First-principles data

Compound & Space group & System & Method & Remark & Calculated band gap [eV] \\
\hline
Ta₅Al intermetallic & C2/m & - & AM05 & - & 0.0 \\
1T-SiTe₂ & - & uniaxial strain ∥ [11̄00]: -2.4% & HISS & - & 0.0 \\
TiCu₆Al₅ intermetallic & Cmmm & - & r2SCAN+rVV10+SOC & - & 0.0 \\
SnCd₄Se₄Te & R3m & at the lattice parameters of SnGe₄Se₄Te & r2SCAN+rVV10 & - & 0.0 \\
Co₄Ta₂Si₃Ge & Amm2 & - & HSE06 & - & 0.0 \\
zinc aluminum boride (ZnAl₂B₆) & P6₃/mmc & - & HSE12s & - & 0.0 \\
Ba₃Mg₃In₂Ga intermetallic & P6̄2m & +2% isotropic strain within the (112̄0) plane & HSE03 & - & 0.0 \\
B6NP4As & P3m1 & at 2.5 GPa & HSE06 & - & 1.1 \\
C₂₀H₁₀N₂ & P1̄ & pressurized to 6 GPa & DD-RSH-CAM & - & 1.4 \\
Sr2MnWO6 & P21/c & +1.6% biaxial strain in the (100) plane & PBEsol0 & not the ground state & 3.4 \\
TaPt₂S₂Se₄ & P3m1 & uniaxial strain ∥ [112̄0]: +1% & HSE06+D3(BJ) & - & 0.0 \\
hafnium antimonide (HfSb₂) & Pnma & - & PBEsol & - & 0.0 \\